Calculated properties

| Crystal | Symmetry | Case | Method | Remark | Result |
|---|---|---|---|---|---|
| gaseous RuF3Cl | - | name: chlorotrifluororuthenium | ωB97X-D3(BJ) | a ground state's spin is unsure | Ru Hirshfeld charge 0.89 e; q_Hirshfeld per F atom -0.25 e; Cl Hirshfeld charge -0.14 e; Hirshfeld spin population on the Ru atom 3.01; Hirshfeld spin population ρ_spin of each F 0.22; Hirshfeld spin population on the Cl atom 0.30 |
| short-circuited Pt(111)/Hf0.5Zr0.5O2(111)/Pt(111) capacitor with the film in the ferroelectric Pca2_1 phase | - | 6 cation planes thick, ordered alloy, fcc Pt strained to fit the film, abrupt single-domain model, polarization counted from cubic fluorite, polarized from bottom to top, with one O vacancy just under cation plane 2 from the bottom (by its place in the cubic fluorite), on a site that is threefold in the bulk, one per 45 Å², neutral cell, planes counted from the interface that the polarization points away from | r2SCAN+rVV10 | not checked against measurements; an electrode reconstructed; the defect is spread over several sites | layer-resolved defect-induced band shift vs. E_F (cation layer 1) -0.60 eV; layer-resolved defect-induced band shift vs. E_F (cation layer 2) -0.51 eV; layer-resolved defect-induced band shift vs. E_F (cation layer 3) -0.44 eV; layer-resolved defect-induced band shift vs. E_F (cation layer 4) -0.27 eV; layer-resolved defect-induced band shift vs. E_F (cation layer 5) -0.20 eV; layer-resolved defect-induced band shift vs. E_F (cation layer 6) -0.12 eV |
| non-crystalline InGaZnO4 formed by cooling at 3 kelvin per picosecond | - | Ga atom (with a share of the trapped electrons; neighbours O at 1.87, 1.93 and 1.98 Å; nearest metal Zn at 2.39 Å; 4.47 Å from the defect) at interstitial H (charge -1; as a hydroxyl; nearest metals Ga at 2.4 Å, Zn at 2.5 Å, Zn at 2.6 Å, In at 2.7 Å and In at 2.8 Å) | HSE06 ΔSCF on r2SCAN geometries | not checked against measurements; a learned potential made the glass; metals trap two of the electrons, and in HSE06 such forms are almost never as stable as charge +1; includes a lasting rearrangement of the glass; without the cell's charged background, about 0.2 eV higher per unit of positive charge | Ga 2p chemical shift in binding energy, referenced to the average of all Ga sites in the defect-free film -0.10 eV |
| H_i defect in amorphous In-Zn oxide, cation ratio In:Zn = 1:1 | - | 162-atom sample no. 7 | HISS | a learned potential made the glass; not checked against measurements | E_CBM − ε(+1/-1) for the lowest-energy site at each q (hydride only at q = -1) -0.80 eV; (+1/-1) charge transition level below the conduction band minimum, between the most stable site of each charge state -0.68 eV |
| CuAl2 (copper dialuminide) | I4/mcm | freestanding 2.83-nm-thick (110)-oriented thin film, 27 atomic layers, both faces Al-terminated and cut 0.77 Å above the next Cu layer, 300 K, current along [001] | PBEsol on rescaled r2SCAN geometries | not checked against measurements | conductance per unit width in the ballistic limit 37.4 G₀/nm; area-normalized ballistic conductance 1.02 ×10¹⁵ S/m²; ballistic conductance per unit area relative to bulk 0.894; ratio of electrical conductivity to that of the bulk for a common constant relaxation time 0.796 |
| Si0.5Ge0.5(100)(2×1) surface with one hydrogen atom bonded to each end of every dimer | - | reacted CF3COOH (turned into C2H2F3O2 (with H from the slab, on Si)), coverage 0.82 per nm² | r2SCAN on r2SCAN+rVV10 geometries | one random arrangement of the alloy; other products may be lower | adsorbate-induced VL shift vs. the surface before adsorption 0.32 eV |
| polar orthorhombic Hf0.5Zr0.5O2 whose cation sites are 3.12% Al and 3.12% Ga, with 1.56% of the O sites vacant to compensate | - | stress-free, one quasi-random Hf15Zr15AlGaO63 cell, uniform polarization reversal with the polar and spacer layers swapping roles | r2SCAN+rVV10 | - | average anion displacement during polarization switching, measured against the cations 0.481 angstrom; path-averaged effective charge of an anion -1.96 e |
| bare platinum(111) | - | HfCl4 adsorbed on a full inhibitor layer of acetylacetone (enol) (bound by Hacac → C5H7O2* + ½ H2; 2.4 per nm²), 1.67 nm² cell | rev-vdW-DF2//r2SCAN+rVV10 | not checked against measurements | adsorption energy of the intact molecule, negative when bound -0.82 eV |
| gas-phase dissociative ionization e⁻ + SiEt2Cl2 → SiEt2Cl + Cl⁺ + 2 e⁻ | - | - | B2GP-PLYP-D3(BJ)//ωB97X-D3(BJ) | not checked against measurements | thermodynamic energy threshold E_thr at 0 K 17.78 eV |
| pseudomorphic Pd bilayer on the W(110) surface | - | - | r2SCAN+rVV10 | the added element's arrangement is assumed | Pd d-band center relative to E_F, topmost layer -1.64 eV |
| OH-terminated a-WO3 (4.1 OH/nm²) as a model for tungsten native oxide | - | reaction RuO4 → RuO4 (which only trades O with the surface, and is left with no bond to it), 1.46 nm² cell | r2SCAN+rVV10 | one patch of a glass that a learned potential made; the saddle covers only part of the step; the saddle may be that of another motion | net Bader charge of the reacting W atom at the TS 3.08 e; net Bader charge of the reacting Ru atom at the TS 2.43 e |
| gas-phase reaction Hf(OMe)3(OSiMe3) → Hf(OMe)3 + OSiMe3 | - | - | a collision-limit estimate on ωB97M(2)//PBE0-D3(BJ) | not checked against measurements | log10 of an upper bound on the high-pressure rate constant in s⁻¹ at 200 °C -41.7; log10 of an upper bound on the high-pressure rate constant in s⁻¹ at 300 °C -30.6; log10 of an upper bound on the high-pressure rate constant in s⁻¹ at 400 °C -22.8 |
| the reaction CH3CHCHC* → CH3CCHC* + H* on Ru(10-11) | - | - | rev-vdW-DF2 | not checked against measurements | reaction energy at infinite separation of the adsorbed species -0.37 eV |
| Al_Sn defect in a free-standing 1T-SnS2 monolayer | - | - | HSE06 | the defect holds the carrier little better than the perfect sheet does; such values missed their lab check | (2+/+) CTL above the VBM 0.01 eV; (2+/+) CTL below the CBM 2.51 eV; (+2/+1) charge transition level relative to the vacuum level -7.43 eV |
| Al4Ca | I4/mmm | - | LAK | not checked against measurements | ballistic conductance per unit area across the (001) plane 0.253 ×10¹⁵ S/m²; ballistic conductance per unit area across the (100) plane 0.437 ×10¹⁵ S/m²; ballistic conductance per unit area across the (110) plane 0.440 ×10¹⁵ S/m²; ballistic conductance per unit area across the (101) plane 0.416 ×10¹⁵ S/m²; ballistic conductance per unit area across the (111) plane 0.429 ×10¹⁵ S/m²; average Sharvin conductance per unit area over all plane orientations 0.381 ×10¹⁵ S/m² |
| alpha-gallium mononitride | - | antisite gallium on the nitrogen sublattice (Ga_N), charge +1, spin 3/2, about C3v symmetry, nucleus: Ga with 3 N at 1.92 Å and 1 Ga at 2.34 Å, 2.34 Å from the atom with the most spin | r2SCAN on HSE06 geometries | the isotropic part lacks core polarization; in a test radical the isotropic part was over 25% off the all-electron value | Fermi contact term for ⁶⁹Ga 48.5 MHz; axial hyperfine coupling constant b of ⁶⁹Ga (with A∥ = a + 2b) 23.6 MHz |
| GaAs (gallium monoarsenide) | F-43m | ordered alloy with Al substituting for 1 of 4 Ga atoms, neutral Ga3AlAs4 cell of symmetry P-43m, in tension along [111], other stresses relaxed | r2SCAN | not checked against measurements; earlier instabilities weren't tested | ideal tensile strength (first maximum of the true stress) 13.4 GPa; engineering strain corresponding to the ideal tensile strength 15 %; change in ideal tensile strength relative to the pure host 2.2 % |
| oxygen at the coincidence-lattice interface of copper (111) with the tantalum-terminated (0001) face of WC-type TaN | - | one solute atom per 0.66 nm², matched at 4:3 surface cells, rotated by 30°, TaN strained by -0.6% and -0.6% | r2SCAN | this method missed its lab check; an idealized interface, with no sites tried inside the TaN; the host has moments that may be an artifact; the conductor would break within itself first | Rice-Wang change in work of separation per solute atom, solute on the TaN fracture surface (negative if embrittling) -2.92 eV; change in work of separation per unit area, solute on the TaN fracture surface -0.70 J/m² |
| In-Ga-Zn oxide (amorphous, 1:3:2 metal atomic ratio) | - | In atom (with a share of the trapped electrons; neighbours O at 2.13, 2.17 and 2.17 Å; nearest metal Ga at 2.63 Å; 3.52 Å from the defect) at interstitial H (charge -1; as a hydroxyl; nearest metals Zn at 2.6 Å, Ga at 2.6 Å, Ga at 2.7 Å, In at 3.3 Å and In at 3.3 Å) | LAK on r2SCAN geometries | such values missed their lab check, which had only other elements; a learned potential made the glass; metals trap two of the electrons, and in HSE06 such forms are almost never as stable as charge +1 | indium-115 quadrupolar coupling C_Q -356 MHz; quadrupolar asymmetry parameter η_Q 0.70 |
| the gas-phase reaction CH2CHNCH2 → CH2CH + CH2N | - | - | a collision-limit estimate on r2SCAN-D4//PBE0-D3(BJ) with Lindemann falloff | not checked against measurements | lg(k_upper / s⁻¹) at 300 °C, 100 Pa of N2 -12.7 |
| CHOH adsorbed on Sc/Si-terminated ScSi(010) (axes c < a < b) | - | - | rev-vdW-DF2 | - | net Bader charge of the adsorbate -1.12 e; change in work function due to adsorption of one adsorbate per 1.16 nm² 0.26 eV; highest harmonic vibrational frequency of the adsorbate 3367 cm^-1 |
| a single Ru adatom at an A step (with a square microfacet) of Co(0001) | - | - | transition-state theory on r2SCAN+rVV10 with RPBE's prefactor | this method missed its lab check on barriers; only a scale, as the barrier is under 3 kT | hop frequency per pathway along the bottom of the step at 400 °C 1.6e+11 s⁻¹ |
| Ge-substituted Pca2₁ Hf0.25Zr0.75O2, 6.25% of cation sites | - | stress-free, one quasi-random Zr23Hf7Ge2O64 cell, uniform polarization reversal through the tetragonal structure | r2SCAN+rVV10 | - | V_TS per cation 33.81 Å^3; calculated VBM–CBM gap (at the transition state) 4.49 eV |
| short-circuited RuO2(100)/Hf0.5Zr0.5O2(001)/RuO2(100) capacitor with a polar Pca2_1 film and O-terminated electrodes | - | 4 cation planes thick, ordered alloy, rutile RuO2 strained to fit the film, abrupt single-domain model, polarization counted from cubic fluorite, polarity named as it started, planes counted from the interface that the polarization points away from | r2SCAN+rVV10 | not checked against measurements; the film distorted out of its phase | average cation charge from Bader analysis in cation layer 1 2.64 e; average cation charge from Bader analysis in cation layer 2 2.67 e; average cation charge from Bader analysis in cation layer 3 2.67 e; average cation charge from Bader analysis in cation layer 4 2.64 e |